Relaxed structures from a DFT study of Mg on Si's site at the C core of the Frank partial of vacancy type in SiC (P63mc)

They can include metastable forms and reference structures, such as a clean host or a free molecule. Learned potentials proposed many of the starting structures, and made any amorphous part.

The defect in the dipole's cell (C360MgSi359, charge -2), relaxed in r2SCAN:
720
Lattice="15.9459 -19.0004 0.0069 16.0182 19.0004 0.1043 0 0 12.3107" pbc="T T T"
C 15.937 -9.072 0.032
Si 19.473 -8.43 0.049
C 21.252 -8.987 0.052
C 14.199 -6.489 0.05
C 19.482 -6.541 0.072
Si 15.982 -5.928 0.068
Si 21.236 -5.864 0.075
C 16.035 -4.058 0.103
C 21.254 -3.997 0.094
C 10.723 -3.72 0.064
Si 17.796 -3.436 0.109
Si 12.552 -3.338 0.101
C 17.877 -1.563 0.149
C 8.983 2.855 0.116
Si 10.72 3.731 0.148
Si 21.249 3.991 0.147
C 10.689 5.601 0.113
Si 7.116 5.757 0.066
C 16.011 5.929 0.122
C 21.276 5.851 0.107
Si 12.453 6.369 0.116
Si 17.77 6.572 0.115
C 7.126 7.669 0.062
C 12.469 8.251 0.095
C 17.769 8.463 0.092
Si 10.66 8.681 0.085
Si 15.991 9.077 0.091
C 10.664 10.564 0.064
C 12.703 -1.514 0.181
Si 10.986 -0.873 0.219
Si 16.134 -0.935 0.158
Si 21.36 -0.913 0.151
C 16.127 0.93 0.19
Si 14.386 1.548 0.202
Si 19.54 1.552 0.221
C 14.295 3.408 0.158
C 19.494 3.422 0.155
Si 16.03 4.055 0.15
C 11.027 0.915 0.281
C 21.277 0.917 0.304
Si 9.175 0.979 0.364
Mg 6.361 0.283 1.151
C 25.256 0.462 1.346
C 8.009 -3.337 1.411
Si 4.439 -2.279 1.435
C 4.308 -0.419 1.385
Si 0.784 0.318 1.433
C 16.78 -16.753 1.475
C 18.618 -14.192 1.525
C 13.233 -14.038 1.503
Si 15.035 -13.49 1.516
C 15.043 -11.569 1.544
C 9.731 -11.101 1.52
Si 13.288 -10.824 1.538
C 7.946 -8.391 1.505
Si 11.515 -8.149 1.541
C 6.167 -5.677 1.483
Si 7.974 -5.22 1.469
C 2.607 -2.93 1.452
Si 24.23 -1.104 1.539
C 30.879 -0.309 1.541
Si 27.184 0.53 1.48
C 6.355 2.514 1.512
Si 2.677 2.874 1.479
Si 20.408 -13.5 1.553
C 20.399 -11.568 1.576
Si 18.608 -10.99 1.564
C 18.597 -9.089 1.582
C 13.268 -8.933 1.556
C 23.926 -8.742 1.601
Si 16.83 -8.454 1.578
Si 22.119 -8.302 1.596
C 16.846 -6.565 1.604
C 22.118 -6.433 1.611
C 11.525 -6.271 1.559
Si 18.61 -5.934 1.614
Si 13.34 -5.832 1.592
Si 23.866 -5.711 1.601
C 18.649 -4.061 1.642
C 13.404 -3.985 1.637
C 23.844 -3.889 1.598
Si 15.183 -3.417 1.648
Si 20.398 -3.403 1.642
Si 9.815 -3.02 1.604
Si 25.498 -2.978 1.593
C 29.104 -2.936 1.568
C 27.364 2.52 1.564
Si 29.19 3.024 1.578
Si 8.018 3.34 1.626
Si 23.878 3.801 1.578
C 8.047 5.255 1.616
C 23.933 5.646 1.59
Si 25.755 6.003 1.603
Si 9.776 6.103 1.643
Si 20.415 6.51 1.644
C 9.801 7.99 1.626
Si 7.982 8.377 1.605
C 15.124 8.421 1.634
C 20.418 8.39 1.623
Si 23.994 8.725 1.611
Si 13.329 8.938 1.63
Si 18.656 9.08 1.626
C 13.319 10.839 1.608
C 18.642 10.975 1.608
Si 11.511 11.297 1.602
Si 22.203 11.422 1.606
Si 16.856 11.631 1.605
C 11.495 13.213 1.59
C 16.833 13.544 1.585
Si 13.217 14.086 1.582
Si 18.632 14.172 1.581
Si 14.969 16.753 1.558
C 15.282 -1.553 1.695
C 20.493 -1.542 1.683
Si 13.549 -0.917 1.718
Si 18.733 -0.936 1.692
C 13.565 0.926 1.748
C 18.698 0.929 1.749
Si 16.958 1.562 1.728
C 11.679 3.319 1.697
C 16.897 3.439 1.693
C 22.093 3.36 1.69
Si 13.404 3.985 1.691
Si 18.641 4.056 1.689
C 13.372 5.839 1.66
C 18.642 5.931 1.658
Si 15.123 6.534 1.657
C 9.955 -1.191 1.778
Si 11.814 1.501 1.792
Si 22.168 1.515 1.882
C 8.727 -0.11 2.045
C 7.35 -0.667 2.717
Si 24.478 1.276 2.832
Si 7.19 -2.501 2.904
Si 3.546 0.282 2.91
C 14.038 -16.693 3.008
Si 15.878 -16.101 3.018
Si 12.384 -13.299 3.046
Si 8.848 -7.85 3.044
C 8.837 -5.961 3.026
Si 5.314 -4.938 3.013
C 5.343 -3.017 2.979
C 1.677 -0.327 2.98
C 28.052 -0.271 3.043
C 3.588 2.241 3.008
Si 5.417 2.954 3.024
C 15.913 -14.171 3.051
Si 17.718 -13.555 3.066
C 17.718 -11.631 3.096
C 12.384 -11.386 3.072
Si 15.945 -10.969 3.089
Si 21.263 -10.877 3.125
Si 10.638 -10.57 3.062
C 15.937 -9.072 3.11
C 21.252 -8.987 3.131
C 10.603 -8.683 3.073
Si 14.18 -8.366 3.102
Si 19.473 -8.43 3.127
Si 24.799 -8.04 3.141
C 14.2 -6.49 3.128
C 19.482 -6.541 3.149
C 24.8 -6.168 3.139
Si 15.983 -5.928 3.145
Si 10.661 -5.573 3.097
Si 26.522 -5.27 3.136
C 10.715 -3.715 3.144
Si 22.992 -3.316 3.136
C 26.491 -3.339 3.129
Si 28.157 -2.335 3.102
C 23.157 -1.42 3.111
Si 29.957 0.353 3.078
C 24.698 3.093 3.095
Si 26.545 3.324 3.113
C 5.368 4.925 3.102
C 26.602 5.246 3.137
Si 7.115 5.758 3.143
Si 23.075 6.33 3.141
C 7.126 7.669 3.144
C 23.077 8.202 3.148
C 10.664 10.565 3.144
C 21.304 10.844 3.146
C 15.974 10.978 3.149
Si 14.175 11.55 3.143
Si 19.539 11.59 3.144
C 14.144 13.49 3.125
C 19.526 13.5 3.123
Si 15.927 14.186 3.12
C 15.892 16.111 3.101
Si 17.722 16.749 3.088
Si 21.237 -5.864 3.153
C 16.035 -4.058 3.18
C 21.254 -3.997 3.172
Si 17.796 -3.436 3.187
Si 12.547 -3.337 3.178
C 17.877 -1.563 3.226
Si 16.134 -0.934 3.234
Si 21.361 -0.913 3.228
C 8.993 2.872 3.187
C 14.295 3.409 3.234
C 19.494 3.422 3.233
Si 10.725 3.74 3.223
Si 21.249 3.991 3.224
Si 16.03 4.056 3.227
C 10.692 5.606 3.19
C 16.011 5.929 3.2
C 21.276 5.851 3.185
Si 12.455 6.371 3.194
Si 17.77 6.572 3.193
C 12.469 8.252 3.174
C 17.769 8.463 3.17
Si 10.66 8.681 3.163
Si 21.322 8.959 3.158
Si 15.991 9.077 3.169
C 12.691 -1.512 3.257
Si 10.969 -0.872 3.293
C 16.127 0.931 3.266
Si 14.385 1.549 3.276
Si 19.54 1.552 3.298
C 11.036 0.916 3.355
C 21.277 0.917 3.381
Si 9.202 1.016 3.448
Si 6.386 0.171 4.234
C 4.489 -0.367 4.425
C 25.256 0.462 4.424
C 8.004 -3.354 4.502
C 2.623 -2.905 4.528
Si 4.462 -2.307 4.495
Si 0.778 0.32 4.512
Si 2.674 2.874 4.546
C 16.779 -16.752 4.554
C 18.616 -14.194 4.604
C 13.233 -14.038 4.58
Si 15.034 -13.49 4.593
Si 20.403 -13.496 4.634
C 15.042 -11.569 4.622
C 9.731 -11.101 4.598
Si 18.607 -10.989 4.643
Si 13.288 -10.824 4.615
C 13.268 -8.933 4.633
C 7.946 -8.392 4.583
Si 11.515 -8.149 4.618
C 11.525 -6.27 4.635
C 6.165 -5.683 4.56
Si 7.974 -5.231 4.552
C 29.104 -2.935 4.647
Si 24.23 -1.103 4.617
C 30.876 -0.308 4.625
Si 27.184 0.53 4.559
C 6.354 2.304 4.552
C 27.364 2.52 4.642
Si 14.969 16.754 4.636
C 20.396 -11.566 4.661
C 18.597 -9.088 4.66
C 23.926 -8.742 4.68
Si 16.83 -8.454 4.655
Si 22.119 -8.302 4.675
C 16.846 -6.565 4.681
C 22.119 -6.433 4.689
Si 18.611 -5.934 4.691
Si 13.341 -5.832 4.668
Si 23.866 -5.71 4.679
C 18.649 -4.061 4.719
C 13.404 -3.985 4.712
C 23.844 -3.889 4.676
Si 15.184 -3.417 4.724
Si 20.398 -3.403 4.719
Si 9.81 -3.018 4.683
Si 25.497 -2.978 4.671
Si 29.189 3.024 4.656
Si 8.035 3.303 4.698
Si 23.878 3.801 4.655
C 8.032 5.226 4.694
C 23.933 5.646 4.667
C 13.373 5.84 4.738
C 18.642 5.931 4.736
Si 25.755 6.003 4.68
Si 9.775 6.094 4.72
Si 15.124 6.535 4.735
Si 20.415 6.51 4.722
C 9.797 7.983 4.704
Si 7.981 8.376 4.683
C 15.124 8.421 4.713
C 20.418 8.39 4.701
Si 23.994 8.724 4.689
Si 13.329 8.939 4.708
Si 18.656 9.079 4.705
C 13.32 10.84 4.687
C 18.642 10.974 4.687
Si 11.511 11.297 4.68
Si 22.202 11.418 4.683
Si 16.859 11.634 4.683
C 11.495 13.213 4.668
C 16.839 13.553 4.663
Si 13.217 14.087 4.66
Si 18.641 14.177 4.656
C 15.282 -1.553 4.77
C 20.494 -1.542 4.76
Si 13.549 -0.916 4.791
Si 18.734 -0.936 4.769
C 13.57 0.926 4.823
C 18.698 0.929 4.826
Si 16.959 1.562 4.804
C 11.681 3.321 4.774
C 16.897 3.439 4.77
C 22.092 3.36 4.768
Si 13.407 3.987 4.768
Si 18.641 4.056 4.767
C 9.949 -1.184 4.865
Si 11.823 1.504 4.866
Si 22.168 1.515 4.96
C 8.767 -0.066 5.115
C 7.283 -0.552 5.688
Si 24.477 1.276 5.91
Si 7.191 -2.511 5.979
C 1.716 -0.324 6.038
Si 3.58 0.3 5.991
C 14.038 -16.692 6.087
Si 15.878 -16.1 6.095
C 15.912 -14.171 6.129
Si 17.715 -13.557 6.143
Si 12.383 -13.299 6.124
C 12.384 -11.386 6.15
Si 10.638 -10.571 6.14
Si 8.849 -7.852 6.123
C 8.839 -5.963 6.106
Si 5.319 -4.942 6.089
C 5.35 -3.005 6.053
C 28.052 -0.271 6.122
C 3.59 2.238 6.081
Si 5.414 2.907 6.096
C 17.716 -11.633 6.174
Si 15.944 -10.97 6.167
Si 21.264 -10.878 6.202
C 15.937 -9.073 6.187
C 21.254 -8.988 6.21
C 10.603 -8.684 6.15
Si 14.18 -8.367 6.179
Si 19.474 -8.431 6.205
Si 24.799 -8.041 6.219
C 14.201 -6.49 6.204
C 19.482 -6.542 6.227
C 24.8 -6.168 6.217
Si 15.984 -5.929 6.222
Si 21.237 -5.863 6.23
Si 10.663 -5.574 6.173
Si 26.522 -5.269 6.214
C 21.254 -3.997 6.25
C 10.718 -3.713 6.218
Si 22.992 -3.316 6.214
C 26.491 -3.339 6.207
Si 28.157 -2.334 6.18
C 23.156 -1.419 6.188
Si 29.957 0.354 6.156
C 24.697 3.093 6.173
Si 26.544 3.324 6.191
C 5.381 4.883 6.16
C 26.601 5.246 6.215
Si 7.117 5.745 6.22
Si 23.075 6.33 6.218
C 7.126 7.66 6.22
C 23.076 8.201 6.226
C 17.769 8.463 6.248
Si 10.659 8.678 6.241
Si 21.322 8.959 6.236
Si 15.992 9.078 6.247
C 10.664 10.563 6.221
C 21.305 10.845 6.226
C 15.975 10.981 6.227
Si 14.176 11.552 6.221
Si 19.54 11.591 6.222
C 14.147 13.493 6.202
C 19.53 13.507 6.202
Si 15.931 14.19 6.198
C 15.901 16.117 6.178
Si 17.733 16.753 6.166
C 16.036 -4.059 6.256
Si 17.797 -3.436 6.263
Si 12.551 -3.338 6.254
C 17.879 -1.563 6.302
C 12.699 -1.513 6.332
Si 16.137 -0.935 6.309
Si 21.36 -0.913 6.306
C 16.129 0.931 6.342
C 8.993 2.867 6.27
C 14.296 3.41 6.312
C 19.493 3.422 6.311
Si 10.731 3.74 6.301
Si 21.248 3.991 6.302
Si 16.031 4.056 6.305
C 10.69 5.604 6.268
C 16.012 5.929 6.278
C 21.276 5.851 6.263
Si 12.455 6.371 6.272
Si 17.77 6.572 6.271
C 12.468 8.252 6.251
Si 10.984 -0.871 6.37
C 11.053 0.918 6.432
Si 14.39 1.549 6.352
Si 19.539 1.552 6.376
C 21.277 0.917 6.459
Si 9.228 1.021 6.537
Si 6.363 0.231 7.358
C 4.495 -0.355 7.509
C 25.255 0.462 7.502
C 16.784 -16.752 7.629
C 6.17 -5.675 7.637
Si 7.977 -5.221 7.623
C 8.007 -3.32 7.571
C 2.632 -2.9 7.606
Si 4.47 -2.301 7.582
Si 0.798 0.323 7.586
Si 27.183 0.53 7.636
C 6.35 2.295 7.636
Si 2.675 2.874 7.629
C 18.619 -14.198 7.679
C 13.232 -14.038 7.658
Si 15.033 -13.489 7.671
Si 20.41 -13.516 7.705
C 15.042 -11.569 7.7
C 20.4 -11.58 7.731
C 9.731 -11.101 7.675
Si 18.609 -10.995 7.719
Si 13.288 -10.824 7.693
C 18.599 -9.092 7.737
C 13.269 -8.933 7.711
Si 16.831 -8.456 7.733
C 7.945 -8.394 7.66
Si 11.517 -8.15 7.694
C 11.528 -6.272 7.71
Si 13.343 -5.834 7.744
Si 25.497 -2.977 7.748
C 29.108 -2.934 7.724
Si 24.229 -1.103 7.695
C 30.89 -0.306 7.697
C 27.364 2.521 7.72
Si 29.189 3.025 7.733
Si 23.877 3.801 7.733
C 23.933 5.646 7.745
C 11.496 13.213 7.745
C 16.843 13.557 7.741
Si 13.219 14.088 7.738
Si 18.645 14.18 7.736
Si 14.975 16.756 7.714
C 23.926 -8.745 7.756
Si 22.12 -8.302 7.752
C 16.847 -6.566 7.759
C 22.119 -6.433 7.766
Si 18.611 -5.935 7.769
Si 23.867 -5.71 7.756
C 18.649 -4.061 7.797
C 13.409 -3.986 7.786
C 23.843 -3.889 7.754
Si 15.187 -3.418 7.8
Si 20.397 -3.403 7.797
Si 9.825 -3.014 7.759
C 15.289 -1.554 7.845
C 20.493 -1.542 7.838
Si 18.733 -0.936 7.847
Si 8.04 3.301 7.785
C 16.897 3.438 7.848
C 22.092 3.36 7.846
Si 13.409 3.987 7.846
Si 18.641 4.056 7.845
C 8.03 5.22 7.772
C 13.373 5.84 7.816
C 18.642 5.931 7.814
Si 25.755 6.003 7.758
Si 9.775 6.092 7.799
Si 15.124 6.535 7.812
Si 20.415 6.51 7.8
C 9.797 7.98 7.782
Si 7.981 8.373 7.761
C 15.124 8.422 7.79
C 20.418 8.391 7.78
Si 23.994 8.723 7.766
Si 13.329 8.939 7.786
Si 18.656 9.08 7.783
C 13.32 10.84 7.764
C 18.643 10.977 7.765
Si 11.512 11.297 7.758
Si 22.205 11.42 7.761
Si 16.86 11.636 7.761
C 9.971 -1.183 7.938
Si 13.56 -0.917 7.866
C 13.578 0.925 7.9
C 18.697 0.928 7.904
Si 11.834 1.504 7.946
Si 16.958 1.562 7.883
C 11.683 3.321 7.852
Si 22.167 1.515 8.038
C 8.787 -0.067 8.164
C 7.308 -0.548 8.724
Si 24.477 1.276 8.988
C 5.359 -2.997 9.133
Si 7.202 -2.494 9.076
C 1.72 -0.323 9.117
Si 3.583 0.305 9.092
C 14.04 -16.691 9.162
Si 15.879 -16.099 9.174
C 15.913 -14.171 9.205
Si 17.716 -13.558 9.221
Si 12.384 -13.298 9.202
C 17.716 -11.634 9.25
C 12.384 -11.386 9.228
Si 15.944 -10.97 9.244
Si 10.639 -10.57 9.217
C 10.604 -8.683 9.227
Si 8.85 -7.852 9.197
C 8.842 -5.963 9.175
Si 10.668 -5.577 9.247
Si 5.324 -4.936 9.171
C 28.052 -0.27 9.195
Si 29.958 0.355 9.23
C 3.591 2.239 9.164
Si 5.414 2.907 9.196
C 5.381 4.883 9.236
Si 17.737 16.754 9.25
Si 21.264 -10.879 9.276
C 15.937 -9.073 9.265
C 21.254 -8.988 9.284
Si 14.18 -8.367 9.257
Si 19.474 -8.431 9.282
Si 24.799 -8.041 9.296
C 14.2 -6.49 9.282
C 19.482 -6.542 9.305
C 24.801 -6.168 9.294
Si 15.983 -5.928 9.3
Si 21.237 -5.863 9.308
Si 26.522 -5.269 9.29
C 16.036 -4.058 9.335
C 21.254 -3.997 9.328
C 10.728 -3.72 9.288
Si 17.796 -3.436 9.342
Si 12.559 -3.34 9.329
Si 22.991 -3.316 9.292
C 26.491 -3.339 9.284
Si 28.157 -2.334 9.257
C 23.156 -1.419 9.266
C 8.992 2.857 9.35
C 24.697 3.093 9.251
Si 26.544 3.325 9.268
C 26.601 5.246 9.293
C 10.689 5.601 9.346
Si 7.117 5.745 9.3
C 21.276 5.851 9.341
Si 23.075 6.33 9.296
Si 12.455 6.37 9.35
Si 17.77 6.572 9.349
C 7.126 7.659 9.297
C 23.077 8.202 9.304
C 12.468 8.251 9.329
C 17.769 8.464 9.326
Si 10.659 8.678 9.319
Si 21.322 8.96 9.314
Si 15.992 9.079 9.325
C 10.664 10.562 9.298
C 21.306 10.847 9.303
C 15.975 10.981 9.304
Si 14.176 11.552 9.299
Si 19.542 11.594 9.3
C 14.148 13.494 9.28
C 19.534 13.511 9.28
Si 15.933 14.191 9.277
C 15.903 16.118 9.256
C 17.878 -1.563 9.381
C 12.719 -1.517 9.403
Si 11.011 -0.875 9.443
Si 16.136 -0.935 9.39
Si 21.36 -0.913 9.384
C 16.128 0.93 9.422
Si 14.388 1.548 9.434
C 14.295 3.408 9.391
C 19.493 3.422 9.388
Si 10.73 3.736 9.382
Si 21.248 3.991 9.38
Si 16.031 4.055 9.383
C 16.012 5.929 9.355
C 11.062 0.915 9.504
C 21.276 0.917 9.537
Si 19.539 1.552 9.454
Si 9.237 1.006 9.605
Si 6.385 0.196 10.47
C 8.028 -3.349 10.64
C 4.5 -0.356 10.603
C 25.256 0.462 10.579
C 16.782 -16.751 10.706
C 13.233 -14.038 10.735
Si 15.035 -13.49 10.749
C 7.947 -8.39 10.737
C 6.172 -5.673 10.716
Si 7.984 -5.229 10.698
C 2.632 -2.898 10.686
Si 4.476 -2.295 10.671
Si 0.782 0.322 10.662
Si 27.185 0.53 10.713
C 6.352 2.307 10.729
Si 2.678 2.873 10.718
C 18.617 -14.195 10.755
Si 20.405 -13.5 10.779
C 15.043 -11.57 10.777
C 20.397 -11.568 10.802
C 9.731 -11.101 10.753
Si 18.607 -10.99 10.794
Si 13.288 -10.824 10.771
C 18.597 -9.089 10.815
C 13.269 -8.933 10.789
C 23.926 -8.743 10.833
Si 16.83 -8.454 10.811
Si 22.119 -8.303 10.829
Si 11.516 -8.149 10.773
C 16.846 -6.565 10.837
C 22.119 -6.433 10.843
C 11.526 -6.271 10.789
Si 18.61 -5.934 10.847
Si 13.342 -5.833 10.824
Si 23.866 -5.71 10.834
C 23.843 -3.889 10.831
Si 9.838 -3.027 10.831
Si 25.497 -2.977 10.826
C 29.106 -2.935 10.8
Si 24.23 -1.103 10.772
C 30.879 -0.307 10.768
C 27.364 2.52 10.797
Si 29.19 3.025 10.811
Si 23.878 3.801 10.811
C 8.031 5.223 10.85
C 23.933 5.646 10.823
Si 25.755 6.003 10.836
Si 7.982 8.376 10.837
Si 23.995 8.725 10.844
C 13.32 10.839 10.841
C 18.644 10.977 10.842
Si 11.511 11.297 10.834
Si 22.204 11.423 10.84
Si 16.861 11.636 10.839
C 11.496 13.213 10.822
C 16.843 13.556 10.819
Si 13.218 14.087 10.815
Si 18.646 14.183 10.817
Si 14.971 16.755 10.791
C 18.648 -4.061 10.875
C 13.406 -3.985 10.867
Si 15.185 -3.418 10.88
Si 20.397 -3.403 10.875
C 15.286 -1.554 10.927
C 20.493 -1.542 10.916
Si 18.733 -0.936 10.925
Si 8.035 3.3 10.868
C 11.68 3.318 10.932
C 16.897 3.438 10.926
C 22.092 3.36 10.923
Si 13.405 3.985 10.925
Si 18.641 4.056 10.923
C 13.372 5.838 10.893
C 18.642 5.931 10.891
Si 9.774 6.092 10.878
Si 15.123 6.534 10.89
Si 20.415 6.51 10.877
C 9.797 7.982 10.86
C 15.123 8.421 10.867
C 20.418 8.391 10.857
Si 13.328 8.938 10.863
Si 18.656 9.081 10.86
C 10.017 -1.204 10.992
Si 13.554 -0.918 10.95
C 13.569 0.924 10.983
C 18.697 0.928 10.983
Si 11.82 1.5 11.032
Si 16.958 1.562 10.962
Si 22.168 1.515 11.115
C 8.824 -0.126 11.2
C 7.406 -0.669 11.673
Si 7.209 -2.483 12.119
Si 24.478 1.276 12.065
C 14.039 -16.692 12.24
C 5.357 -2.99 12.214
C 1.681 -0.324 12.18
Si 3.556 0.288 12.196
C 3.592 2.243 12.248
Si 15.88 -16.101 12.252
C 15.914 -14.171 12.283
Si 17.718 -13.556 12.3
Si 12.384 -13.299 12.279
C 17.718 -11.631 12.327
C 12.385 -11.386 12.305
Si 15.945 -10.969 12.322
Si 10.639 -10.57 12.295
C 10.603 -8.682 12.306
Si 14.18 -8.366 12.335
Si 8.849 -7.85 12.277
C 8.84 -5.961 12.258
Si 10.664 -5.576 12.329
Si 5.323 -4.925 12.25
Si 28.157 -2.335 12.334
C 23.156 -1.419 12.344
C 28.052 -0.271 12.274
Si 29.958 0.354 12.308
Si 5.422 2.95 12.294
C 24.698 3.093 12.328
Si 26.545 3.324 12.346
C 5.37 4.922 12.302
C 15.894 16.113 12.332
Si 17.727 16.752 12.329
Si 21.263 -10.878 12.353
Si 24.799 -8.04 12.374
C 24.8 -6.168 12.372
Si 26.522 -5.27 12.368
Si 22.992 -3.316 12.369
C 26.491 -3.339 12.361
C 26.602 5.246 12.37
Si 23.075 6.331 12.374
C 23.077 8.203 12.381
Si 21.322 8.96 12.391
C 21.306 10.846 12.38
C 15.974 10.978 12.38
Si 14.175 11.551 12.376
Si 19.542 11.594 12.377
C 14.145 13.491 12.356
C 19.533 13.509 12.358
Si 15.928 14.188 12.355
